Relaxed structures from a DFT study of Au on B's site at the B core of the 30° Shockley partial in BAs (F-43m)

They can include metastable forms and reference structures, such as a clean host or a free molecule. Learned potentials proposed many of the starting structures, and made any amorphous part.

The defect in the dipole's cell (As288AuB287, charge -2), relaxed in r2SCAN:
576
Lattice="18.0959 -16.6167 0.8433 17.1672 16.6167 -0.6945 0 0 13.5337" pbc="T T T"
As 10.556 7.954 -0.285
B 12.538 8.622 -0.174
B 24.26 8.66 -0.205
B 14.572 3.095 -0.06
As 14.527 5.167 -0.119
As 20.399 5.181 -0.094
B 16.484 5.86 -0.094
B 22.336 5.885 -0.135
As 16.472 7.932 -0.106
As 22.322 7.949 -0.143
B 18.426 8.625 -0.098
As 12.568 10.707 -0.148
As 18.44 10.698 -0.072
B 14.547 11.396 -0.077
B 20.391 11.392 -0.091
As 18.508 2.412 -0.025
B 20.441 3.112 -0.049
As 14.66 13.473 0.038
As 20.431 13.466 -0.034
B 16.602 14.169 0.043
As 10.815 -0.377 0.15
B 12.747 0.323 0.09
B 22.629 -2.405 0.212
B 10.918 -2.448 0.255
B 9.038 -5.225 0.412
B 26.69 -5.119 0.443
As 9.006 -3.168 0.405
As 26.712 -3.009 0.364
As 7.093 -5.908 0.506
B 5.209 -2.461 0.615
As 5.318 -0.374 0.744
B 28.754 -2.352 0.799
B 3.395 0.338 0.814
As 34.78 -0.351 0.994
B 32.868 0.365 1.05
As 3.559 2.423 1.003
B 5.561 3.102 1.074
As 5.599 5.181 1.149
As 28.872 -0.275 1.204
B 29.112 3.215 1.333
As 29.135 5.255 1.346
B 7.584 5.851 1.308
B 9.569 8.662 1.373
As 9.622 2.343 1.492
As 27.181 2.535 1.497
As 11.559 5.158 1.486
As 23.319 5.202 1.544
B 25.246 5.93 1.455
As 13.523 7.93 1.533
As 25.237 7.976 1.458
As 21.43 2.424 1.643
B 11.589 3.076 1.559
B 23.353 3.134 1.584
As 17.472 5.169 1.606
B 13.528 5.851 1.551
B 19.417 5.865 1.598
As 19.402 7.932 1.588
B 15.489 8.621 1.582
B 21.346 8.627 1.561
As 15.511 10.696 1.614
As 21.351 10.69 1.583
B 17.474 11.392 1.633
As 25.401 -0.289 1.743
B 21.524 0.351 1.722
As 15.575 2.402 1.653
B 17.517 3.1 1.654
As 17.538 13.467 1.711
B 19.485 14.165 1.692
As 13.747 -0.361 1.79
As 19.594 -0.349 1.754
B 9.789 0.294 1.815
B 15.677 0.333 1.758
As 15.799 -14.162 1.876
B 17.756 -13.47 1.857
As 17.801 -11.399 1.913
B 19.763 -10.712 1.925
As 19.78 -8.638 1.946
B 15.865 -7.942 1.948
As 15.846 -5.875 1.932
B 17.793 -5.185 1.916
As 11.899 -3.132 1.943
As 17.742 -3.115 1.866
As 23.668 -3.091 1.937
B 13.828 -2.432 1.879
B 19.684 -2.422 1.86
B 13.914 -10.689 1.972
As 13.918 -8.628 1.983
B 21.745 -7.95 1.982
As 21.737 -5.872 1.959
B 11.942 -5.2 1.989
B 23.7 -5.171 2.013
B 25.631 -2.354 1.975
As 25.697 -8.664 2.124
B 10.022 -7.964 2.079
As 10.009 -5.913 2.079
B 8.054 -2.523 2.145
As 27.683 -5.853 2.183
B 6.122 -5.239 2.227
B 27.169 0.577 2.186
As 6.136 -3.186 2.27
B 29.673 -5.195 2.366
As 29.728 -3.111 2.476
B 31.735 -2.436 2.548
As 8.076 -0.534 2.538
As 2.402 -0.356 2.499
B 6.265 0.323 2.459
B 0.478 0.349 2.558
As 31.908 -0.348 2.723
B 30.032 0.356 2.822
As 6.533 2.381 2.774
As 30.08 2.461 2.956
As 8.573 5.126 3.049
B 8.566 3.018 3.089
B 26.204 3.293 3.148
As 26.204 5.299 3.141
B 10.55 5.843 3.14
B 28.164 5.937 3.053
As 10.554 7.941 3.101
B 22.341 5.878 3.247
As 22.323 7.94 3.24
B 12.531 8.622 3.205
B 24.265 8.635 3.18
As 12.55 10.709 3.226
As 12.62 2.388 3.296
As 24.323 2.461 3.277
B 14.573 3.089 3.319
B 20.446 3.109 3.332
As 14.529 5.156 3.258
As 20.402 5.177 3.289
B 16.483 5.856 3.287
As 16.472 7.927 3.275
B 18.426 8.622 3.284
As 18.44 10.693 3.31
B 14.528 11.393 3.304
B 20.39 11.389 3.293
As 22.473 -0.336 3.447
B 18.607 0.34 3.438
B 24.358 0.369 3.382
As 18.512 2.411 3.357
As 14.579 13.471 3.391
As 20.431 13.462 3.353
B 16.554 14.166 3.41
As 18.708 -14.177 3.534
B 20.685 -13.483 3.549
B 16.749 -2.426 3.542
As 10.841 -0.379 3.538
As 16.675 -0.354 3.459
B 12.768 0.319 3.475
B 14.849 -13.459 3.594
As 14.88 -11.392 3.641
As 20.736 -11.409 3.615
B 16.831 -10.706 3.616
As 16.841 -8.636 3.634
B 18.795 -7.948 3.633
As 18.78 -5.877 3.616
B 14.864 -5.188 3.623
B 20.735 -5.187 3.631
As 14.816 -3.12 3.572
As 20.688 -3.114 3.57
B 10.921 -2.458 3.643
B 22.638 -2.407 3.585
B 22.713 -10.728 3.673
As 22.732 -8.645 3.69
B 12.942 -7.944 3.686
As 12.925 -5.883 3.671
As 24.71 -5.857 3.74
As 10.999 -8.638 3.753
B 24.707 -7.955 3.781
B 9.048 -5.264 3.806
B 26.689 -5.14 3.826
As 9.02 -3.222 3.797
As 26.702 -3.033 3.767
As 7.096 -5.928 3.891
B 5.203 -2.461 4.001
B 27.222 0.567 4.01
B 28.735 -2.394 4.139
As 5.268 -0.365 4.126
B 3.364 0.343 4.213
As 34.752 -0.356 4.393
As 3.549 2.427 4.392
As 28.975 -0.321 4.451
B 32.828 0.349 4.455
B 5.552 3.106 4.459
As 5.593 5.183 4.534
As 27.207 2.517 4.729
B 29.129 3.192 4.67
As 29.142 5.238 4.71
B 7.58 5.846 4.692
B 9.563 8.65 4.757
As 9.625 2.339 4.878
B 11.594 3.068 4.942
As 11.559 5.148 4.868
As 23.317 5.199 4.935
B 13.532 5.836 4.925
B 25.247 5.92 4.864
As 13.528 7.903 4.899
As 25.239 7.968 4.861
B 21.344 8.623 4.943
As 25.513 -0.279 5.006
As 15.578 2.405 5.035
As 21.426 2.423 5.032
B 17.519 3.1 5.035
B 23.349 3.133 4.972
As 17.472 5.169 4.988
B 19.417 5.864 4.98
As 19.4 7.93 4.971
B 15.488 8.612 4.959
As 15.509 10.688 4.986
As 21.347 10.685 4.966
B 17.469 11.386 5.01
B 15.691 0.335 5.138
B 21.507 0.35 5.125
As 17.517 13.46 5.076
B 19.468 14.162 5.065
B 17.745 -13.477 5.245
As 17.737 -3.117 5.243
B 19.673 -2.424 5.233
As 13.769 -0.363 5.168
As 19.584 -0.35 5.151
B 9.829 0.291 5.233
As 15.784 -14.175 5.264
As 17.794 -11.405 5.298
B 13.915 -10.695 5.349
B 19.758 -10.715 5.309
As 19.776 -8.64 5.329
B 15.864 -7.945 5.33
As 15.845 -5.878 5.314
As 21.733 -5.872 5.341
B 17.789 -5.188 5.297
As 11.912 -3.141 5.324
As 23.664 -3.084 5.316
B 13.839 -2.435 5.261
As 13.918 -8.634 5.364
B 21.742 -7.952 5.366
B 11.948 -5.21 5.373
B 23.699 -5.17 5.393
B 25.634 -2.348 5.351
As 25.691 -8.671 5.508
B 10.028 -7.984 5.467
As 10.023 -5.944 5.464
B 8.06 -2.575 5.534
As 27.671 -5.865 5.569
B 6.118 -5.248 5.606
B 29.659 -5.211 5.749
As 6.127 -3.197 5.653
As 29.692 -3.12 5.833
As 8.056 -0.566 5.83
B 6.239 0.323 5.838
B 31.693 -2.443 5.933
As 2.381 -0.36 5.884
B 0.471 0.346 5.94
As 31.795 -0.35 6.134
B 29.84 0.367 6.248
As 6.531 2.383 6.159
As 30.022 2.456 6.345
As 8.571 5.123 6.433
B 28.174 5.904 6.43
B 8.57 3.019 6.473
B 26.262 3.117 6.521
As 26.238 5.202 6.517
B 10.55 5.836 6.522
As 10.553 7.928 6.481
As 14.53 5.166 6.646
B 22.334 5.881 6.63
As 22.32 7.943 6.623
B 12.543 8.576 6.563
B 24.258 8.649 6.559
As 12.571 10.632 6.568
B 24.499 0.385 6.735
As 12.63 2.394 6.679
As 18.508 2.411 6.741
As 24.339 2.444 6.652
B 14.579 3.096 6.705
B 20.44 3.111 6.715
As 20.398 5.179 6.672
B 16.485 5.859 6.671
As 16.47 7.93 6.659
B 18.424 8.622 6.667
As 18.435 10.694 6.693
B 14.531 11.372 6.675
B 20.385 11.386 6.675
As 14.594 13.452 6.75
As 20.414 13.459 6.733
As 16.671 -0.355 6.846
As 22.542 -0.337 6.806
B 12.802 0.325 6.847
B 18.594 0.339 6.824
B 16.56 14.159 6.779
As 18.704 -14.18 6.918
B 20.679 -13.481 6.936
As 20.663 -3.113 6.938
B 16.754 -2.427 6.927
B 22.598 -2.412 6.942
As 10.899 -0.382 6.919
B 14.818 -13.478 6.981
As 14.866 -11.404 7.026
As 20.731 -11.41 7
B 16.821 -10.714 7
As 16.835 -8.641 7.018
B 18.79 -7.952 7.016
As 18.774 -5.88 6.997
B 14.865 -5.193 7.007
B 20.726 -5.188 7.01
As 14.821 -3.124 6.958
B 10.939 -2.468 7.022
B 22.708 -10.732 7.058
As 11.002 -8.661 7.136
As 22.727 -8.649 7.074
B 12.942 -7.955 7.069
As 12.927 -5.891 7.056
As 24.697 -5.864 7.122
B 24.7 -7.961 7.164
B 9.057 -5.295 7.175
B 26.67 -5.145 7.206
As 9.048 -3.27 7.167
As 26.658 -3.03 7.152
As 7.093 -5.924 7.27
B 5.188 -2.466 7.38
B 28.698 -2.41 7.531
As 5.232 -0.364 7.508
B 3.337 0.346 7.594
As 34.747 -0.362 7.758
B 32.828 0.338 7.82
As 3.544 2.427 7.777
B 5.554 3.098 7.85
As 5.591 5.176 7.919
As 28.846 -0.329 7.992
B 29.105 3.181 8.086
As 29.134 5.233 8.107
B 7.578 5.842 8.077
B 9.56 8.643 8.136
B 25.245 5.927 8.211
As 25.238 7.971 8.219
As 9.646 2.352 8.261
As 27.17 2.519 8.269
B 11.607 3.082 8.325
B 23.351 3.135 8.347
As 11.564 5.161 8.254
As 23.318 5.201 8.308
B 13.532 5.853 8.318
As 13.523 7.927 8.296
B 15.488 8.62 8.347
B 21.345 8.626 8.327
As 21.349 10.688 8.348
As 15.579 2.407 8.422
As 21.428 2.423 8.407
B 17.52 3.102 8.421
As 17.473 5.171 8.373
B 19.418 5.865 8.365
As 19.4 7.933 8.355
As 15.506 10.695 8.374
B 17.466 11.389 8.395
As 19.592 -0.35 8.52
As 25.374 -0.291 8.513
B 15.692 0.336 8.527
B 21.521 0.351 8.486
As 17.511 13.463 8.46
B 19.463 14.163 8.45
As 15.78 -14.183 8.642
B 17.74 -13.48 8.625
As 17.741 -3.116 8.632
B 13.843 -2.435 8.646
B 19.681 -2.422 8.62
As 8.074 -0.569 8.582
As 13.771 -0.362 8.558
B 9.896 0.303 8.586
As 17.79 -11.408 8.681
B 13.91 -10.7 8.737
B 19.753 -10.719 8.693
As 19.77 -8.645 8.713
B 21.732 -7.96 8.749
B 15.862 -7.947 8.715
As 15.845 -5.879 8.7
As 21.716 -5.884 8.723
B 17.791 -5.188 8.683
As 11.918 -3.142 8.711
As 23.57 -3.102 8.66
B 25.474 -2.371 8.683
As 13.916 -8.636 8.75
B 10.029 -7.985 8.844
As 10.024 -5.944 8.847
B 11.95 -5.21 8.755
B 23.669 -5.184 8.77
As 25.686 -8.678 8.891
As 27.666 -5.88 8.938
B 8.078 -2.577 8.862
B 6.122 -5.243 8.988
As 29.797 -3.318 9.038
As 6.134 -3.189 9.029
B 27.153 0.565 8.983
B 29.695 -5.321 9.067
B 6.311 0.306 9.192
B 31.724 -2.482 9.296
As 2.372 -0.359 9.271
B 0.454 0.343 9.323
As 31.875 -0.382 9.505
As 6.556 2.372 9.538
B 30.004 0.334 9.623
As 30.073 2.46 9.724
As 8.578 5.129 9.816
B 28.164 5.934 9.816
B 8.583 3.02 9.858
B 26.19 3.317 9.904
As 26.197 5.314 9.9
B 10.555 5.85 9.909
As 10.555 7.949 9.869
B 24.267 8.636 9.943
As 24.314 2.47 10.042
As 14.529 5.168 10.031
B 22.341 5.88 10.013
As 16.471 7.932 10.044
As 22.324 7.942 10.006
B 12.536 8.625 9.977
As 12.561 10.707 9.992
As 12.627 2.396 10.065
As 18.512 2.412 10.125
B 14.577 3.097 10.089
B 20.447 3.109 10.1
As 20.403 5.178 10.056
B 16.484 5.861 10.056
B 18.425 8.626 10.051
As 18.438 10.698 10.076
B 14.536 11.389 10.071
B 20.388 11.391 10.057
As 20.426 13.464 10.112
As 16.676 -0.353 10.232
As 22.462 -0.332 10.214
B 12.777 0.324 10.227
B 18.608 0.34 10.208
B 24.344 0.38 10.152
As 14.591 13.467 10.157
B 16.556 14.164 10.173
As 18.698 -14.182 10.301
B 20.676 -13.485 10.321
As 14.82 -3.119 10.345
As 20.673 -3.114 10.34
B 16.755 -2.425 10.314
B 22.613 -2.405 10.348
As 10.865 -0.379 10.3
B 14.842 -13.464 10.361
As 14.876 -11.395 10.409
As 20.728 -11.414 10.384
B 16.827 -10.708 10.384
B 22.704 -10.739 10.443
As 16.838 -8.637 10.403
B 18.792 -7.95 10.401
As 12.926 -5.883 10.442
As 18.777 -5.878 10.385
B 14.866 -5.188 10.393
B 20.729 -5.187 10.399
As 26.396 -3.076 10.385
B 10.933 -2.458 10.4
As 22.719 -8.659 10.458
As 11.001 -8.639 10.523
B 24.687 -7.975 10.546
B 12.943 -7.944 10.454
As 24.675 -5.889 10.497
B 9.052 -5.266 10.548
As 9.034 -3.224 10.541
B 26.628 -5.153 10.553
As 7.098 -5.925 10.652
B 5.203 -2.46 10.76
B 27.19 0.644 10.813
Au 28.636 -2.418 10.926
As 5.288 -0.365 10.888
B 3.371 0.341 10.96
As 34.752 -0.357 11.165
B 32.83 0.345 11.224
As 3.556 2.424 11.155
B 5.567 3.092 11.229
As 5.601 5.177 11.299
As 28.95 -0.084 11.368
B 29.124 3.212 11.445
As 27.176 2.582 11.504
As 29.141 5.253 11.479
B 7.587 5.853 11.459
B 9.571 8.685 11.518
As 9.644 2.349 11.646
As 11.564 5.163 11.637
B 25.246 5.931 11.631
As 25.237 7.978 11.629
B 11.602 3.084 11.71
B 23.348 3.138 11.742
As 23.317 5.205 11.703
B 13.531 5.856 11.702
B 19.418 5.866 11.747
As 13.525 7.932 11.684
As 19.402 7.935 11.738
B 15.49 8.622 11.732
B 21.346 8.629 11.709
As 21.352 10.693 11.73
As 25.497 -0.26 11.775
As 15.575 2.407 11.806
As 21.426 2.424 11.802
B 17.519 3.101 11.804
As 17.472 5.172 11.756
As 15.512 10.697 11.761
B 17.473 11.391 11.78
As 17.525 13.466 11.847
B 19.477 14.165 11.832
As 8.04 -0.54 11.879
As 13.749 -0.36 11.944
As 19.584 -0.349 11.924
B 15.679 0.336 11.91
B 21.506 0.351 11.897
As 15.782 -14.173 12.031
B 17.744 -13.476 12.012
As 17.742 -3.116 12.019
B 13.832 -2.432 12.031
B 19.682 -2.421 12.014
B 9.863 0.299 11.966
As 17.794 -11.403 12.066
B 13.917 -10.687 12.117
B 19.758 -10.714 12.078
As 13.919 -8.627 12.133
As 19.776 -8.639 12.098
B 21.741 -7.951 12.134
B 15.865 -7.941 12.099
As 15.846 -5.875 12.085
As 21.733 -5.87 12.111
B 11.944 -5.2 12.14
B 17.792 -5.185 12.069
As 11.903 -3.133 12.097
As 23.637 -3.075 12.094
B 25.592 -2.334 12.089
B 10.022 -7.964 12.235
As 10.011 -5.913 12.236
B 23.698 -5.165 12.161
B 8.071 -2.525 12.247
As 25.696 -8.659 12.272
As 27.677 -5.812 12.322
B 6.124 -5.235 12.369
As 6.143 -3.18 12.409
B 29.694 -5.174 12.523
As 2.41 -0.358 12.648
B 6.341 0.307 12.612
B 0.495 0.347 12.703
As 29.927 -3.103 12.794
B 31.824 -2.418 12.764
As 31.824 -0.318 12.919
As 6.555 2.372 12.926
B 29.89 0.482 13.06
As 30.045 2.532 13.138
B 8.576 3.025 13.239
As 8.578 5.132 13.198
B 28.171 5.921 13.201
B 26.253 3.147 13.297
As 26.233 5.222 13.291
B 10.553 5.853 13.289
As 24.339 2.449 13.424
B 24.499 0.386 13.503
As 12.619 2.393 13.45
As 16.664 -0.355 13.615
As 22.547 -0.334 13.582
B 18.591 0.34 13.593
As 18.714 -14.178 13.681
B 20.688 -13.482 13.7
As 14.814 -3.12 13.728
As 20.684 -3.108 13.728
B 16.75 -2.426 13.697
B 14.838 -13.445 13.752
As 14.879 -11.382 13.794
As 20.738 -11.409 13.765
B 16.831 -10.701 13.768
B 22.716 -10.729 13.823
As 16.842 -8.632 13.786
As 22.735 -8.643 13.84
B 12.94 -7.946 13.837
B 18.796 -7.945 13.785
As 12.921 -5.882 13.824
As 18.782 -5.874 13.768
B 14.862 -5.188 13.775
B 20.737 -5.182 13.784
As 10.996 -8.643 13.905
B 24.709 -7.949 13.93
As 24.713 -5.848 13.889
